Computed values

- Sr2CdPBi (space group P2_1/m, No. 11), in the unit cell of Sr2ZnPBi: DFT-r2SCAN mean distance to the nearest neighbour 2.706 Å, mean distance from the Cd site to its first shell of neighbours 2.421 Å
- Y2SeH4 (space group R-3m, No. 166): MACE-MPA-0 (machine-learned potential) lowest optical phonon at the zone centre (negative if imaginary) 102.6 cm⁻¹
- Zn5MgSe2Te4 (space group P3m1, No. 156), biaxial ε∥ = +1.2%, (0001) plane: DFT-HSE06 strain normal to the (0001) plane -0.692 %
- IrRu4Ag (space group P3m1): DFT-r2SCAN energy of formation 0.12 eV per atom